{"formula": "DyFeCu12", "sg": "Fm-3c", "xc": "DFT (PBE)", "remark": "4f levels left out", "theoretical gap between occupied and unoccupied bands at the sampled k-points (may overestimate the band gap, reported as 0 below 0.1 eV) [eV]": 0.00}
{"formula": "Ba2CaV2O7", "sg": "Cmc21", "xc": "PBE+U", "theoretical gap between occupied and unoccupied bands at the sampled k-points (may overestimate the band gap, reported as 0 below 0.1 eV) [eV]": 1.18}
{"formula": "Sm2Fe6Si3", "sg": "Amm2", "xc": "DFT (PBE)", "remark": "4f levels left out", "theoretical gap between occupied and unoccupied bands at the sampled k-points (may overestimate the band gap, reported as 0 below 0.1 eV) [eV]": 0.00}
{"formula": "Fe2Rh3Au2P", "sg": "Pbam", "xc": "DFT (PBE)", "theoretical gap between occupied and unoccupied bands at the sampled k-points (may overestimate the band gap, reported as 0 below 0.1 eV) [eV]": 0.00}
{"formula": "Co6SnO8", "sg": "I4/mmm", "xc": "r2SCAN meta-GGA", "theoretical gap between occupied and unoccupied bands at the sampled k-points (may overestimate the band gap, reported as 0 below 0.1 eV) [eV]": 0.71}
{"formula": "LiNiNO4", "sg": "Pnma", "xc": "r2SCAN meta-GGA", "theoretical gap between occupied and unoccupied bands at the sampled k-points (may overestimate the band gap, reported as 0 below 0.1 eV) [eV]": 0.42}
{"formula": "Ni3AgO4", "sg": "Fm-3m", "xc": "r2SCAN meta-GGA", "theoretical gap between occupied and unoccupied bands at the sampled k-points (may overestimate the band gap, reported as 0 below 0.1 eV) [eV]": 0.00}
{"formula": "Eu3Ir4Zn7", "sg": "Immm", "xc": "PBE+U", "theoretical gap between occupied and unoccupied bands at the sampled k-points (may overestimate the band gap, reported as 0 below 0.1 eV) [eV]": 0.00}